Within DFT (r2SCAN), rhombohedral GdB₃C₃ in R3m is found to have a largest spin moment on one atom of 6.891 μB. hexagonal EuNi₄C in P6/mmm was studied in PBE+U, where its largest spin moment on one atom equals 6.710 μB.